With DFT (PBEsol), we obtain for a neutral bismuth-on-indium antisite defect in MgInBi [F-43m] (24 atoms per supercell, pure elements as reference) (remark: doubtful) a defect formation energy of 0.46 eV.

With TPSS, we obtain for a neutral vacant yttrium site (17-fold site) in Y3Ru2Al9 [Immm] (42 atoms per supercell, pure elements as reference) (remark: doubtful: it includes the strain energy of another functional's geometry) a defect formation energy of 4.46 eV.

Calculations on a neutral Zn-on-La antisite (site 1 of 2) in La3Ag3Zn8 [C2/m] (28-atom cell, from the pure elements) with DFT (PBEsol) yield a defect formation energy of 2.08 eV.

With PET-OMAD-S (machine-learned potential), we obtain for a neutral Sb-on-Te antisite (site 2 of 3) in SbGaTe3 [P-1] (30-atom cell, from the pure elements) (remark: doubtful: it includes the strain energy of another functional's geometry) a defect formation energy of 0.67 eV.

Calculations on a neutral vacant silicon site (next to 4 Si, 2 Ti and 2 Zr) in ordered Zr0.5Ti0.5CuSi2 [P4mm] (32 atoms per supercell, pure elements as reference) with hybrid DFT (HSE06) (remark: doubtful: it includes the strain energy of another functional's geometry) yield a defect formation energy of 2.26 eV.

With r²SCAN+D3(BJ), we obtain for a neutral vacant aluminum site (site 2 of 2) in ordered In1.5Al1.5BN4 [Cmm2] (32 atoms per supercell, pure elements as reference) (remark: doubtful: it includes the strain energy of another functional's geometry) a defect formation energy of 7.75 eV.

Calculations on a neutral Si vacancy in Nb2RuSi2 [C2/m] (30-atom cell, from the pure elements) with MACE-MPA-0 (machine-learned potential) (remark: doubtful: it relaxed to a cell whose proportions differ from the given one's by over 8%) yield a defect formation energy of 2.09 eV.

With hybrid DFT (HSE06), we obtain for a neutral O vacancy (site 3 of 3) in Sr3Ta2O7 [I4/mmm] (24-atom cell, from the pure elements) (remark: doubtful: it includes the strain energy of another functional's geometry) a defect formation energy of 5.92 eV.

Calculations on a neutral vacant carbon site (site 2 of 2) in Si2CGe [Cmm2] (32 atoms per supercell, pure elements as reference) with optB88-vdW (remark: doubtful: it includes the strain energy of another functional's geometry) yield a defect formation energy of 1.61 eV.

Calculations on a neutral tellurium-on-selenium antisite defect (site 1 of 3) in Pb6SSe3Te2 [P4mm] (24 atoms per supercell, pure elements as reference) with PET-OMat-S (machine-learned potential) yield a defect formation energy of 0.36 eV.

With DFT (PBEsol), we obtain for neutral interstitial carbon in MnPd6Al [P4/mmm] (32 atoms per supercell, pure elements as reference) a defect formation energy of 0.96 eV.

Calculations on a neutral zirconium-on-antimony antisite defect (4-fold site) in Zr3Pt4Sb4 [I-42m] (33 atoms per supercell, pure elements as reference) with hybrid DFT (HSE06) (remark: doubtful: it includes the strain energy of another functional's geometry) yield a defect formation energy of 2.13 eV.

With DFT (PBEsol), we obtain for a neutral Cu vacancy (site 2 of 2) in MgCu2P2O8 [P1] (26-atom cell, from the pure elements) a defect formation energy of 2.63 eV.

Calculations on a neutral selenium-on-cadmium antisite defect in Pb2CdSe2Te [Immm] (30 atoms per supercell, pure elements as reference) with hybrid DFT (HSE06) (remark: doubtful: it includes the strain energy of another functional's geometry) yield a defect formation energy of 2.23 eV.

With r²SCAN+SOC, we obtain for a neutral vacant rhodium site in ZrRh2Cu [P4/mmm] (32 atoms per supercell, pure elements as reference) (remark: doubtful: it includes the strain energy of another functional's geometry) a defect formation energy of 1.76 eV.

Calculations on a neutral Al vacancy in Ca2AlO4 [I4/mmm] (35-atom cell, from the pure elements) with DFT-LDA (remark: doubtful: it includes the strain energy of another functional's geometry) yield a defect formation energy of 13.10 eV.